We ran r2SCAN on double perovskite Ba2ScSbO6 and found that its mass density is 6.42 g cm⁻³, its energy relative to competing phases is -126 meV/atom and its cohesive energy per atom is 5.72 eV atom⁻¹. When Ba2ScSbO6 (tetragonal) is measured, the density is 6.54 g/cm³.
When BaSrHf2Te6 (space group Pmn21) is calculated with r²SCAN+rVV10, the mass density is 6.77 g cm⁻³, the energy relative to competing phases is 64 meV/atom and the cohesive energy per atom is 4.61 eV atom⁻¹.
When CoTeO2F2 (space group I41md) is calculated with a study of an altermagnet's splitting in HSE06 (with r²SCAN's k-mesh correction), the average altermagnetic spin splitting (HSE06) is 0.078 eV.
When half-Heusler TaRhSn is calculated with r²SCAN+rVV10, the volume per atom is 19.3 A^3/atom.